Calculated properties

## 4H-SiC (P63mc), Be on Si's site next to Ti on Si's site, 4H polytype, charge -2, on the Si site with 4 C at 1.89 to 1.90 Å and the Si site with 4 C at 1.88 to 1.89 Å
r²SCAN results
Bader charge of C (one atom 1.2 Å from the defect's centre): -2.43 e
Bader charge of C (one atom 2.0 Å from the defect's centre): -2.74 e
Bader charge of C (mean over 2 atoms 2.6 Å from the defect's centre): -2.54 e
Bader charge of Si (mean over 2 atoms 2.7 Å from the defect's centre): 2.73 e
Bader charge of C (mean over 2 atoms 3.0 Å from the defect's centre): -2.75 e
Bader charge of C (one atom 3.4 Å from the defect's centre): -2.55 e

## Ga-Zn-O in the amorphous phase (Ga:Zn at. ratio 5:1), Ga atom (bonded to 4 O; 2.59 Å from the defect) at an O vacancy (charge +2; the missing O was bonded to 3 Ga; nearest metals Ga at 1.8 Å, Ga at 2.4 Å, Ga at 2.6 Å, Ga at 2.9 Å and Ga at 3.3 Å)
HSE06 on r²SCAN geometries results
remark: such values missed their lab check; a learned potential made the glass; includes a lasting rearrangement of the glass
quadrupole coupling C_Q of ⁷¹Ga: 35.1 MHz

## monoclinic ZrO2 (P21/c), Pd on Zr's site, net spin 0 μB at charge -2 and 1 μB at charge -3
DD-r²SCAN results
remark: such values missed their lab check
relaxation energy (charge -2, from the geometry of charge -3): 1.36 eV
Huang Rhys factor (charge -2, from the geometry of charge -3): 25
effective phonon energy (charge -2, along the -2/-3 configuration coordinate): 50 meV
relaxation energy (charge -3, from the geometry of charge -2): 1.30 eV
Huang Rhys factor (charge -3, from the geometry of charge -2): 27
effective phonon energy (charge -3, along the -2/-3 configuration coordinate): 44 meV

## InP (F$\bar{4}$3m), C on P's site at the In core of the 30° Shockley partial, Burgers vector 1/6⟨112⟩, line along ⟨110⟩, glide plane (111), core structure: glide set, with its core atoms paired along the line, one defect per 16.7 Å of line
r²SCAN results
remark: not checked against measurements; includes the potential of a charged line, which depends on the cell
transition level above the bulk valence band (+1/-1, at the core): 0.89 eV

## Nb-doped MgZnO$_{2}$ (Pmc2₁), 6.25% Nb_Zn, 1.3×10²¹ cm⁻³, chemically ordered alloy, periodic neutral impurities, r2SCAN lattice of the undoped host, spin-orbit coupling neglected
HSE06 on r²SCAN geometries results
remark: not checked against measurements
calculated band gap of the undoped host: 3.844 eV

## SiO$_{2}$ on polar GaN surfaces, Ga atom (bonded to 3 O at 1.77 to 1.95 Å and 1 N at 1.95 Å; 2.4 Å from the defect's centre; 1.2 Å into the amorphous SiO2 from the interface at the N face (000-1) of GaN) at interstitial H (charge +1; 3.4 Å into the amorphous SiO2 from the interface at the N face (000-1) of GaN) in a stack
PBEsol ΔSCF on HSE06 geometries results
remark: atoms' shifts narrowly missed their lab check; one small model of the interface
core-level Ga 2p binding-energy shift (relative to the same atom without the defect): 1.28 eV
initial-state part of the Ga 2p shift (relative to the same atom without the defect): 1.35 eV
final-state (screening) part of the Ga 2p shift (relative to the same atom without the defect): -0.07 eV

## amorphous GeS2, one Kr atom, at one cell's lowest site, centred 3.81 Å from the nearest atom of the undisturbed glass, closest contact Kr to S 3.82 Å
rev-vdW-DF2 on r²SCAN+rVV10 geometries results
remark: not checked against measurements; a learned potential made the glass
solution energy (from the free gas, negative if bound): -0.32 eV

## rutile TiO$_{2}$, Ni dopant on a Ti site, charge -2, spin 1, about D2h symmetry, nucleus: Ni with 6 O at 2.04 to 2.05 Å, part of the defect and with the most spin
r²SCAN on HSE06 geometries results
net spin on the atom (in its Voronoi cell): 1.645 electrons

## otherwise clean Si(001)-2×1, with its top layer of Ge, band of the symmetric Si-H stretch of SiH2 bonded to two Ge (one mode per cell) at the reacting site before the step SiH2* → SiH* + H* (bridging neighbouring atoms of two dimers in one row (Ge and Ge)), 2.4 nm² cell
r²SCAN+rVV10 results
harmonic wavenumber: 2154 cm-1
anharmonic wavenumber (Morse estimate): 2073 cm-1
harmonic wavenumber with D in place of H: 1541 cm-1

## wurtzite AlN (P6$_{3}$mc), Mo dopant on an Al site, charge -1, spin 2, about C1 symmetry, nucleus: Al with 4 N at 1.82 to 1.91 Å, 3.11 Å from the atom with the most spin
HSE results
remark: the isotropic part lacks core polarization
isotropic ²⁷Al hyperfine coupling a: 6.03 MHz
axial ²⁷Al hyperfine coupling b (A∥ = a + 2b): -0.58 MHz

## gas-phase oxidative addition Rh(hfac)(CO)$_{2}$ + HI → RhH(hfac)I(CO)$_{2}$, hfac = 1,1,1,5,5,5-hexafluoropentane-2,4-dionate, hfac: hexafluoroacetylacetonate
transition-state theory with Eckart tunneling on ωB97M-V//ωB97X-D3(BJ) results
remark: this method missed its lab check on rates; may be far slower at low pressure
log10 of the rate constant in cm³ molecule⁻¹ s⁻¹ (100 °C, high-pressure limit): -20.3
log10 of the rate constant in cm³ molecule⁻¹ s⁻¹ (200 °C, high-pressure limit): -18.9
log10 of the rate constant in cm³ molecule⁻¹ s⁻¹ (300 °C, high-pressure limit): -18.0
log10 of the rate constant in cm³ molecule⁻¹ s⁻¹ (400 °C, high-pressure limit): -17.4

## N replacing Si near the interface of Si$_{4}$O$_{5}$N$_{2}$ on Si(001), 2.1 Å from interface 1 on the Si side
HISS results
remark: one site in one model; shallow levels aren't counted; includes a wider rearrangement of the stack
stable charge with the Fermi level at the VBM of Si: 1 e
stable charge with the Fermi level at the CBM of Si: 0.00 e

## monoclinic (P21/c) HfO$_{2}$ with La on 12.5% of cation sites and F on 6.25% of anion sites, zero external stress, random alloy modelled by one Hf$_{28}$La$_{4}$O$_{60}$F$_{4}$ SQS
r²SCAN+rVV10 results
mean bond length of F: 2.250 Å

## polar orthorhombic (Pca21) ZrO2 with Y on 3.12% of the cation sites and H on 1.56% of the anion sites, stress-free, one quasi-random Zr31YO63H cell, uniform polarization reversal through the tetragonal structure
r²SCAN results
remark: not checked against measurements
switching barrier: 39.0 meV per formula unit
energy of the reversed state relative to the start, with the dopants left in place: 6.3 meV per formula unit
spontaneous polarization (half the charge switched along c): 49.5 μC/cm²

## Y$_{2}$O$_{3}$ with an amorphous structure, reaction Y-O + HBr → Y-Br + H-O of one molecule with one Y-O bond, at one 2.28 Å bond picked for a low transition state and for a low product, with the attacked Y bonded to 5 O, and the leaving O to 4 Y at angles of 92°, 92° and 132° to the bond
PBE0-D3(BJ) on r²SCAN+rVV10 geometries results
remark: a learned potential made the glass; the molecule falls apart with no barrier; the attacked bond doesn't fully break
calculated gap of the cell at Γ (in the product): 5.86 eV

## hydroxylated α-cristobalite SiO$_{2}$(101) with 4.9 single silanols per nm², reaction O-H* + V(NMe2)4 → O-V(NMe2)3* + HNMe2 (first ligand exchange), A = 1.63 nm² per surface cell
rev-vdW-DF2//r²SCAN+rVV10 results
remark: r2SCAN+rVV10 missed its lab check on barriers; a lower path may exist
activation barrier (from the adsorbed state): 0.07 eV
transition-state energy (relative to the separated reactants): -0.80 eV
reverse barrier (from the adsorbed products): 0.30 eV
overall barrier (largest rise from any state to a later one, desorption included): 0.16 eV

## reaction Cu(Cp)* + H* → Cu* + CpH* on Al/Cu-terminated θ-CuAl2(101)
harmonic transition-state theory on rev-vdW-DF2 results
remark: this method missed its lab check on barriers; the saddle is only one stage's, and another may be higher; DFT didn't follow the whole path
log10 of the forward rate constant in s⁻¹ (200 °C, per site at unit coverages): 3.6
log10 of the forward rate constant in s⁻¹ (300 °C, per site at unit coverages): 5.3
log10 of the forward rate constant in s⁻¹ (400 °C, per site at unit coverages): 6.5
log10 of the backward rate constant in s⁻¹ (300 °C, per site at unit coverages): 11.3

## β-Si3N4(0001) with 6.0 NH2 and 6.0 NH per nm², etch step (*N)2(*NH)Si(OCH3) + HF(g) + H2O(g) → (*N)2(*NH)SiF + CH3OH(g) + H2O(g) (HF replacing OCH3, with H2O as the proton's relay), 1.50 nm² cell
r²SCAN+rVV10 results
remark: a proton is already shared or passed in the adsorbed state
zero-point correction to the activation barrier (from the adsorbed state): 0.08 eV
zero-point correction to the co-adsorption energy of both molecules before reaction: 0.15 eV

## [Au(C$_{3}$H$_{3}$O$_{4}$)(H$_{2}$O)$_{3}$]2+ in water, square planar, singlet, ligand bound by 1 carboxyl O, protonated at carboxyl O; ligand, in any protonation state: malonate
B3LYP-D4/C-PCM with no outer waters results
O-H bond length of the most positive H: 0.981 Å
zero-point energy: 379.1 kJ/mol
coordination number of Au: 4

## hydroxylated α-Al2O3(0001), with 15.3 bridging OH per nm², gain peak (mostly the antisymmetric C-H stretch of CH3 bonded to C) in the infrared difference spectrum (after less before, reacting groups only, field normal to the surface, 20 cm-1 line width) of the step O-H* + Si(nPr)Cl3 → O-Si(nPr)Cl2* + HCl, 1.4 nm² cell
r²SCAN+rVV10 results
remark: not checked against measurements; the product may have lower forms
infrared intensity gained (per cell, as that of one line of the same height): 11 km/mol

## wurtzite GaN, Al dopant on a Ga site adjacent to a Si dopant on a Ga site, charge +1, Cs symmetry, local vibrational mode: the 2nd highest of 9 found about its light atoms, mainly a stretch of N-Si
r²SCAN results
remark: further local modes may be missing; may lie within the host's longitudinal optical band
isotope shift of the harmonic wavenumber (³⁰Si in place of ²⁸Si at the defect's Si): -5.1 cm-1
isotope shift of the harmonic wavenumber (¹⁵N in place of ¹⁴N at an N 1.78 Å from the defect's Si): -12.7 cm-1

## B1 MgO, Li dopant on a Mg site adjacent to an O monovacancy, charge 0, spin 1/2, about C4v symmetry, nucleus: O with 6 Mg at 2.09 to 2.11 Å, 4.66 Å from the atom with the most spin, mean of 4 alike
PBEsol on HSE06 geometries results
isotropic ¹⁷O hyperfine coupling a: -2.12 MHz
axial ¹⁷O hyperfine coupling b (A∥ = a + 2b): -0.16 MHz
quadrupole coupling eQVzz/h of ¹⁷O: -0.05 MHz
net spin on the atom (in its Voronoi cell): 0.001 electrons

## a 2-atom Ta cluster on Mo(110), with half a layer of O in threefold hollows (2×1), lowest form found, including any reaction with the surface
r²SCAN+rVV10 results
remark: this method missed its lab check; it reacts with the surface, and a lower structure may well be missing
binding energy per atom against isolated adatoms (positive if bound): 1.24 eV
energy per atom relative to the bulk metal: 0.17 eV
binding energy per atom against free atoms (positive if bound): 8.13 eV

## HfC (Fm$\bar{3}$m), Fe dopant on a Hf site, chemical-potential range limited by precipitation of the pure elements or by vacancies forming spontaneously, without other compounds as competing phases
PBEsol on r²SCAN geometries results
remark: not checked against measurements
solution energy (Hf-rich, Fe from bulk Fe): 4.15 eV
solution energy (C-rich, Fe from bulk Fe): 2.93 eV